crystal; method; remark; interfacial binding energy (Eb) [meV/Å²]; interface spacing [Å]; interfacial dipole [eV]
PtTe2/In2Se3-up vdW heterojunction; r2SCAN+rVV10; unreliable, as it has next to no gap; 15.0; 3.53; -0.409
HfS3/phosphorene vdW heterojunction; r2SCAN+rVV10; -; 17.4; 3.46; -0.0939
Mo0.5W0.5Se2/WSTe vdW heterojunction; r2SCAN+rVV10; -; 18.3; 3.74; 0.122
ZrSSe on PtSSe; r2SCAN+rVV10; -; 14.5; 3.43; 0.0924
PdSe2 on MoSe2; r2SCAN+rVV10; -; 16.1; 3.35; 0.0290
CaFI/WS2 vdW heterojunction; r2SCAN+rVV10; -; 12.9; 3.66; -0.0775
SbI3 on WS2; r2SCAN+rVV10; -; 12.8; 3.57; -0.0503
BiBrTe/antimonene vdW heterojunction; r2SCAN+rVV10; -; 11.6; 3.73; -0.00436
MgBr2/PtSSe vdW heterojunction; r2SCAN+rVV10; -; 11.0; 3.57; -0.127
CdBr2/MoTe2 vdW heterojunction; r2SCAN+rVV10; -; 12.3; 3.74; -0.0369
Mo0.75W0.25S2 on SnSe2; r2SCAN+rVV10; -; 15.1; 3.45; 0.0275
PbFI/MoTeS vdW heterojunction; r2SCAN+rVV10; -; 13.0; 3.59; -0.126
BiTeBr/Bi2Se3 vdW heterojunction; r2SCAN+rVV10; -; 11.0; 3.40; -0.0175
In2Se3-oct/ZrSeS vdW heterojunction; r2SCAN+rVV10; -; 13.3; 3.34; -0.0281
GeH on MoS2; r2SCAN+rVV10; -; 10.1; 2.63; -0.0115
CdCl2 on WSe2; r2SCAN+rVV10; -; 12.4; 3.43; -0.0501
HfSSe/MoS2 vdW heterojunction; r2SCAN+rVV10; -; 15.8; 3.42; 0.00183
PtTe2/PbI2 vdW heterojunction; r2SCAN+rVV10; -; 10.7; 3.78; 0.0652
WSi2N4/Mo0.75W0.25Te2 vdW heterojunction; r2SCAN+rVV10; -; 18.5; 3.61; -0.157
CdCl2 on ZrSeS; r2SCAN+rVV10; -; 10.7; 3.34; -0.0582
SnSe2/BiITe vdW heterojunction; r2SCAN+rVV10; -; 12.2; 3.58; 0.0866
HfSe2/Mo0.25W0.75Te2 vdW heterojunction; r2SCAN+rVV10; unreliable, as it has next to no gap; 15.6; 3.65; 0.137
PtTeSe on Mo0.5W0.5S2; r2SCAN+rVV10; -; 16.1; 3.37; 0.0549
LaOI on HgI2; r2SCAN+rVV10; -; 8.18; 3.78; -0.0399
Sb2Te2Se on GeI2; r2SCAN+rVV10; -; 12.0; 3.74; 0.0514
InOCl on ZrS2; r2SCAN+rVV10; -; 10.1; 3.30; -0.0506
MoTeSe/MoSTe vdW heterojunction; r2SCAN+rVV10; -; 17.9; 3.71; 0.143
MgCl2 on MoTe2; r2SCAN+rVV10; -; 11.4; 3.71; -0.122
MgI2/Mo0.5W0.5Te2 vdW heterojunction; r2SCAN+rVV10; -; 12.2; 3.91; -0.0995
PtSeTe/WSeS vdW heterojunction; r2SCAN+rVV10; -; 16.0; 3.63; -0.107
MgPSe3/SnSb2Te4 vdW heterojunction; r2SCAN+rVV10; -; 12.8; 3.65; -0.0517
PtSe2/PtSeS vdW heterojunction; r2SCAN+rVV10; -; 15.2; 3.33; -0.156